Simulation summary

CaAg2GeSi (space group I4mm), neutral Si vacancy, 25-atom cell | DFT-PBEsol | electronic density of states near the Fermi level (within about 0.4 eV): 0.358 states/eV per atom
InHfMg2 (space group P4/mmm), Ga dopant on an In site (GaIn), substitution level 1/8 | DFT-HSE06 | electronic density of states near the Fermi level (within about 0.4 eV): 0.359 states/eV per atom
InAuPdY (space group F-43m), neutral Au-on-Pd antisite (AuPd), supercell of 32 atoms | DFT-HSE06 | electronic density of states near the Fermi level (within about 0.4 eV): 0.412 states/eV per atom
PdPtFe2Si2 (space group P4mm) | DFT-HSE06 | electronic density of states near the Fermi level (within about 0.4 eV): 0.307 states/eV per atom | spin polarisation in the vicinity of the Fermi level: -22.22 % | max. atomic spin moment ms: 2.618 Bohr magnetons
Ga3In4Sr (space group P4/mmm), neutral In-on-Ga antisite (InGa) (8-fold site), supercell of 32 atoms | DFT-r2SCAN | electronic density of states near the Fermi level (within about 0.4 eV): 0.311 states/eV per atom
Nb5ZrN6 (space group R32), neutral N vacancy (VN), supercell of 48 atoms | DFT-PBEsol | electronic density of states near the Fermi level (within about 0.4 eV): 0.321 states/eV per atom
AlCu2Ag (space group P4mm), neutral Cu vacancy (VCu) (8-fold site), supercell of 32 atoms | DFT-r2SCAN | electronic density of states near the Fermi level (within about 0.4 eV): 0.271 states/eV per atom
InCaGe (space group P63/mmc), Ta dopant on a Ca site (TaCa) (next to 6 Ge), dopant: Ta, 25% | rev-vdW-DF2 | electronic density of states near the Fermi level (within about 0.4 eV): 0.534 states/eV per atom
Sc3RhZn8 (space group Cm), neutral Sc vacancy (next to 1 Rh, 3 Sc and 12 Zn), 36-atom cell | DFT (LDA) | electronic density of states near the Fermi level (within about 0.4 eV): 0.518 states/eV per atom
Ni6CrSb (space group P4/mmm), neutral H at an interstitial site (H(i)), supercell of 32 atoms | r2SCAN+rVV10 | electronic density of states near the Fermi level (within about 0.4 eV): 0.921 states/eV per atom | spin polarisation in the vicinity of the Fermi level: 30.55 % | M_tot per cell: 12.32 Bohr magnetons | max. atomic spin moment ms: 2.651 Bohr magnetons
Ta2N (space group P-31m), Pb substituting for Ta, 1 in 18 | r2SCAN+SOC | electronic density of states near the Fermi level (within about 0.4 eV): 0.356 states/eV per atom
PdTe4 (space group Pmna), P dopant on a Te site (PTe) (4-fold site), substitution level 1/32 | optB88-vdW | electronic density of states near the Fermi level (within about 0.4 eV): 0.507 states/eV per atom
Ba4Ir2AlGa (space group Pm) | rMS-RPBEl | electronic density of states near the Fermi level (within about 0.4 eV): 0.916 states/eV per atom
CaMgIn (space group P4/nmm), Sn substituting for Mg, 1 in 16 | DFT-HSE06 | electronic density of states near the Fermi level (within about 0.4 eV): 0.376 states/eV per atom
GeSi3C3Sn (space group Amm2) | DFT-r2SCAN | electronic density of states near the Fermi level (within about 0.4 eV): 0.079 states/eV per atom
Cu4Sr2AsSb3 (space group P-4m2), neutral Sr vacancy (VSr), supercell of 30 atoms | DFT-r2SCAN | electronic density of states near the Fermi level (within about 0.4 eV): 0.337 states/eV per atom